First-principles data

Within transition-state theory on RPBE with r²SCAN+rVV10's prefactor, a single Co adatom on the Cu(111) surface whose outermost layer is one-quarter In (remark: not checked against measurements; the added element's arrangement is assumed) is found to have a hopping rate per path in the easiest direction at 25 °C of 16000 s⁻¹, a hopping rate per path in the easiest direction at 100 °C of 730000 s⁻¹, a hopping rate per path in the easiest direction at 250 °C of 5.8e+07 s⁻¹ and a hopping rate per path in the easiest direction at 400 °C of 6.6e+08 s⁻¹. a single Cu atom adsorbed on the Ir(111) surface at a biaxial tensile strain of 3% was studied in transition-state theory on r²SCAN+rVV10 (remark: not checked against measurements; the program warned about an electronic state), where its hopping rate per path in the easiest direction at 25 °C equals 3.8e+09 s⁻¹, its hopping rate per path in the easiest direction at 100 °C equals 1.4e+10 s⁻¹ and its hopping rate per path in the easiest direction at 250 °C equals 6.1e+10 s⁻¹. Co_1 on Ti(0001) was studied in transition-state theory on r²SCAN+rVV10 with PBEsol's prefactor (remark: this method missed its lab check on barriers; functionals disagree on its spin; only a scale, as the barrier is under 3 kT), where its hopping rate per path in the easiest direction at 250 °C equals 1.8e+11 s⁻¹ and its hopping rate per path in the easiest direction at 400 °C equals 3.4e+11 s⁻¹. Within transition-state theory on RPBE with r²SCAN+rVV10's prefactor, a lone tungsten adatom on a pseudomorphic Pd monolayer film on Ru(0001) (remark: not checked against measurements; functionals disagree on its spin; the added element's arrangement is assumed; only a scale, as the barrier is under 3 kT) is found to have a hopping rate per path in the easiest direction at 400 °C of 1.2e+11 s⁻¹. Within transition-state theory on r²SCAN+rVV10 with PBEsol's prefactor, Cu_1 on Rh(111) (remark: this method missed its lab check on barriers; the slab's magnetism may be an artefact) is found to have a hopping rate per path in the easiest direction at 25 °C of 1.9e+10 s⁻¹ and a hopping rate per path in the easiest direction at 100 °C of 4.8e+10 s⁻¹. an isolated Al adatom on the clean (001) surface of tetragonal β-Mo2N-type W2N was studied in transition-state theory on rev-vdW-DF2 (remark: the same calculation in r2SCAN+rVV10 missed its lab check on barriers; the surface is metastable, as it has a lower form), where its hopping rate per path in the easiest direction at 25 °C equals 0.00043 s⁻¹, its hopping rate per path in the easiest direction at 100 °C equals 0.78 s⁻¹, its hopping rate per path in the easiest direction at 250 °C equals 4000 s⁻¹ and its hopping rate per path in the easiest direction at 400 °C equals 460000 s⁻¹. Ta_1 on Pt(111) was studied in transition-state theory on RPBE with r²SCAN+rVV10's prefactor (remark: the same calculation in r2SCAN+rVV10 missed its lab check on barriers), where its hopping rate per path in the easiest direction at 25 °C equals 5e+08 s⁻¹, its hopping rate per path in the easiest direction at 100 °C equals 2.9e+09 s⁻¹, its hopping rate per path in the easiest direction at 250 °C equals 2.2e+10 s⁻¹ and its hopping rate per path in the easiest direction at 400 °C equals 6.7e+10 s⁻¹. Within transition-state theory on r²SCAN+rVV10, a single Cu adatom on one layer of pseudomorphic Pt on W(110) (remark: not checked against measurements; the added element's arrangement is assumed) is found to have a hopping rate per path in the easiest direction at 25 °C of 1.2e+07 s⁻¹, a hopping rate per path in the easiest direction at 100 °C of 1.2e+08 s⁻¹, a hopping rate per path in the easiest direction at 250 °C of 1.8e+09 s⁻¹ and a hopping rate per path in the easiest direction at 400 °C of 7.9e+09 s⁻¹. an adsorbed Ni monomer on Si(100)-(2×1) with one Cl at each end of every surface dimer was studied in transition-state theory on HSE06//r²SCAN+rVV10 with r²SCAN+rVV10's prefactor (remark: the same calculation in r2SCAN+rVV10 missed its lab check on barriers; it lies within the top layers, so is no ordinary adatom), where its hopping rate per path in the easiest direction at 25 °C equals 2e-05 s⁻¹, its hopping rate per path in the easiest direction at 100 °C equals 0.072 s⁻¹, its hopping rate per path in the easiest direction at 250 °C equals 820 s⁻¹ and its hopping rate per path in the easiest direction at 400 °C equals 150000 s⁻¹. Within transition-state theory on rev-vdW-DF2 with r²SCAN+rVV10's prefactor, a Mo monomer on bare MgO(100) (remark: the same calculation in r2SCAN+rVV10 missed its lab check on barriers; only a scale, as the barrier is under 3 kT) is found to have a hopping rate per path in the easiest direction at 400 °C of 7.2e+10 s⁻¹. a single Mo adatom on monolayer MoS2 was studied in transition-state theory on PBEsol with r²SCAN+rVV10's prefactor (remark: the same calculation in r2SCAN+rVV10 missed its lab check on barriers; assumes that the spin changes freely along the path; functionals disagree on its spin), where its hopping rate per path in the easiest direction at 25 °C equals 0.036 s⁻¹, its hopping rate per path in the easiest direction at 100 °C equals 23 s⁻¹, its hopping rate per path in the easiest direction at 250 °C equals 36000 s⁻¹ and its hopping rate per path in the easiest direction at 400 °C equals 2.1e+06 s⁻¹. an isolated Cu adatom on 2 ML of pseudomorphic W on Mo(110) was studied in transition-state theory on PBEsol with r²SCAN+rVV10's prefactor (remark: not checked against measurements; the added element's arrangement is assumed), where its hopping rate per path in the easiest direction at 25 °C equals 3.7e+06 s⁻¹, its hopping rate per path in the easiest direction at 100 °C equals 4.5e+07 s⁻¹, its hopping rate per path in the easiest direction at 250 °C equals 7.7e+08 s⁻¹ and its hopping rate per path in the easiest direction at 400 °C equals 3.7e+09 s⁻¹.